Simulation summary

Au2Ag6As in Immm by hybrid DFT (HSE06) => volume per atom 18 Å³/atom
tetragonal Sc$_{5}$Ag$_{4}$Al in P4/mmm, #123 by DFT (LDA) => elastic tensor component C$_{33}$ 123.4 GPa, elastic tensor component C$_{44}$ 57.75 GPa, Poisson's ratio (Hill) 0.331, longitudinal sound speed in the polycrystalline material 4.928 km/s, transverse wave speed c$_{T}$ in a polycrystalline solid 2.478 km/s, elastic Debye temperature θ$_{D}$ 312.4 K